DFT results

Within r2SCAN meta-GGA, YTiCu₅Pd (Pmm2) is found to have a density of 7.880 g/cm³, a mean distance to the nearest neighbour of 2.546 Å, a lattice constant a of 4.340 Å, a lattice constant b of 5.683 Å, a lattice constant c of 4.793 Å and a mean distance from Pd to its 12 nearest neighbours of 2.704 Å.

Mg₈Si₃GeO₁₆ (Pm) was studied in r2SCAN meta-GGA, where its density equals 3.458 g/cm³, its mean distance to the nearest neighbour equals 1.775 Å, its lattice constant a equals 4.788 Å, its lattice constant b equals 5.974 Å, its lattice constant c equals 10.19 Å and its β of the conventional cell equals 90.05 °.